Calculated properties

Within r²SCAN, tungsten replacing nickel at a Σ5 (210)[001] symmetrical tilt boundary in CsCl-structured NiAl (GB solute coverage = 1.36 atoms nm⁻²) (remark: not checked against measurements) is found to have a segregation energy from the same sort of site in bulk NiAl (negative if bound) at the most stable site of -0.36 eV.